Calculated properties

## initially bare α-Al2O3(0001) with 2.9 × 10¹⁴ O atoms/cm² each replaced by 2 Br, 1.37 nm^2 surface supercell
r²SCAN+rVV10 results
remark: a rebuilt layer, which a real surface needn't reach
mean Bader charge before the modification (lifted surface Al bonded to 2 Br of the added atoms): 2.60 e
mean Bader charge after the modification (lifted surface Al bonded to 2 Br of the added atoms): 2.49 e

## initially bare rutile GeO2(110), after replacing 1.9 O per nm² by S, 1.07 nm^2 surface supercell
r²SCAN+rVV10 results
remark: sensitive to the slab's thickness
mean Bader charge before the modification (surface Ge bonded to 1 S of the added atoms): 2.55 e
mean Bader charge after the modification (surface Ge bonded to 1 S of the added atoms): 2.34 e
mean length of the intact back bonds to O before the modification (surface Ge bonded to 1 S of the added atoms): 1.935 Å
mean length of the intact back bonds to O after the modification (surface Ge bonded to 1 S of the added atoms): 1.936 Å

## initially bare MgO(100) with 5.7 O per 100 Å² replaced by S, 1.41 nm^2 surface supercell
r²SCAN+rVV10 results
remark: a rebuilt layer, which a real surface needn't reach
mean Bader charge before the modification (surface Mg bonded to 1 S of the added atoms): 1.74 e
mean Bader charge after the modification (surface Mg bonded to 1 S of the added atoms): 1.73 e
mean length of the intact back bonds to O before the modification (surface Mg bonded to 1 S of the added atoms): 2.096 Å
mean length of the intact back bonds to O after the modification (surface Mg bonded to 1 S of the added atoms): 2.083 Å

## F-modified m-ZrO2(001) with 7.5 nm⁻² bridge-bonded F, after 2:1 F-for-O substitution of 2.8 O nm⁻², 1.07 nm^2 surface supercell
r²SCAN+rVV10 results
remark: a rebuilt layer, which a real surface needn't reach
mean Bader charge before the modification (surface Zr bonded to 1 F of the added atoms): 2.70 e
mean Bader charge after the modification (surface Zr bonded to 1 F of the added atoms): 2.76 e
mean length of the intact back bonds to F, O before the modification (surface Zr bonded to 1 F of the added atoms): 2.161 Å
mean length of the intact back bonds to F, O after the modification (surface Zr bonded to 1 F of the added atoms): 2.132 Å

## hexagonal 4H-SiC(11-20), initially bare, with F adsorbed at 14.9 per nm², 1.07 nm^2 surface supercell
r²SCAN+rVV10 results
remark: a rebuilt layer, which a real surface needn't reach
mean Bader charge before the modification (surface Si bonded to 1 F of the added atoms): 2.79 e
mean Bader charge after the modification (surface Si bonded to 1 F of the added atoms): 3.05 e
mean length of the intact back bonds to C before the modification (surface Si bonded to 1 F of the added atoms): 1.827 Å
mean length of the intact back bonds to C after the modification (surface Si bonded to 1 F of the added atoms): 1.865 Å

## Cl-covered In0.5Ga0.5As(110) at a coverage of 16.5 Cl atoms/nm², starting from the clean surface, 1.46 nm^2 surface supercell
r²SCAN+rVV10 results
remark: a rebuilt layer, which a real surface needn't reach; the alloy is an ordered stand-in
mean Bader charge before the modification (surface Ga bonded to 1 Cl of the added atoms): 0.73 e
mean Bader charge after the modification (surface Ga bonded to 1 Cl of the added atoms): 0.90 e
mean length of the intact back bonds to As before the modification (surface Ga bonded to 1 Cl of the added atoms): 2.478 Å
mean length of the intact back bonds to As after the modification (surface Ga bonded to 1 Cl of the added atoms): 2.425 Å

## initially bare anatase TiO2(001), after adsorbing 0.8 HF per nm², 1.28 nm² cell
r²SCAN+rVV10 results
remark: a rebuilt layer, which a real surface needn't reach; the starting surface has a lower form
mean Bader charge before the modification (surface Ti bonded to 1 F of the added atoms): 2.29 e
mean Bader charge after the modification (surface Ti bonded to 1 F of the added atoms): 2.29 e
mean length of the intact back bonds to O before the modification (surface Ti bonded to 1 F of the added atoms): 1.945 Å
mean length of the intact back bonds to O after the modification (surface Ti bonded to 1 F of the added atoms): 1.866 Å

## HBr/m-WO3(001) at a coverage of 1.8 HBr per nm², starting from the clean surface, 1.08 nm^2 surface supercell
r²SCAN+rVV10 results
mean Bader charge before the modification (surface W bonded to 1 Br of the added atoms): 3.12 e
mean Bader charge after the modification (surface W bonded to 1 Br of the added atoms): 3.04 e
mean length of the intact back bonds to O before the modification (surface W bonded to 1 Br of the added atoms): 1.929 Å
mean length of the intact back bonds to O after the modification (surface W bonded to 1 Br of the added atoms): 1.907 Å

## Cl-covered GaN(10-10) at a coverage of 6.1 Cl atoms/nm², starting from the clean surface, 0.99 nm^2 surface supercell
r²SCAN+rVV10 results
remark: a rebuilt layer, which a real surface needn't reach
mean Bader charge before the modification (surface Ga bonded to 1 Cl of the added atoms): 1.60 e
mean Bader charge after the modification (surface Ga bonded to 1 Cl of the added atoms): 1.65 e
mean length of the intact back bonds to N before the modification (surface Ga bonded to 1 Cl of the added atoms): 1.895 Å
mean length of the intact back bonds to N after the modification (surface Ga bonded to 1 Cl of the added atoms): 1.929 Å

## initially bare Si(111), with adatoms and rest atoms (2×2), after adsorbing 5.2 Br per nm², 1.53 nm² cell
r²SCAN+rVV10 results
remark: a rebuilt layer, which a real surface needn't reach
mean Bader charge before the modification (surface Si bonded to 1 Br of the added atoms): 0.05 e
mean Bader charge after the modification (surface Si bonded to 1 Br of the added atoms): 0.56 e
mean length of the intact back bonds to Si before the modification (surface Si bonded to 1 Br of the added atoms): 2.399 Å
mean length of the intact back bonds to Si after the modification (surface Si bonded to 1 Br of the added atoms): 2.393 Å

## β-phase Si3N4(0001) with 6.0 NH2 and 6.0 NH per nm² and 0.7 HF per nm² adsorbed on it, 1.50 nm^2 surface supercell
r²SCAN+rVV10 results
mean Bader charge before the modification (surface Si bonded to 1 F of the added atoms): 3.22 e
mean Bader charge after the modification (surface Si bonded to 1 F of the added atoms): 3.26 e
mean length of the intact back bonds to N before the modification (surface Si bonded to 1 F of the added atoms): 1.723 Å
mean length of the intact back bonds to N after the modification (surface Si bonded to 1 F of the added atoms): 1.705 Å

## initially bare Rh(111), after adsorbing 5.4 F per nm², 0.75 nm² cell
r²SCAN+rVV10 results
remark: r2SCAN+rVV10's magnetism here may be an artefact
mean Bader charge before the modification (surface Rh bonded to 1 F of the added atoms): -0.05 e
mean Bader charge after the modification (surface Rh bonded to 1 F of the added atoms): 0.20 e
mean length of the intact back bonds to Rh before the modification (surface Rh bonded to 1 F of the added atoms): 2.668 Å
mean length of the intact back bonds to Rh after the modification (surface Rh bonded to 1 F of the added atoms): 2.668 Å